AgGaS₄Zn₂ (space group #31); DFT-HSE06; calculated lowest direct bandgap: 2.85 eV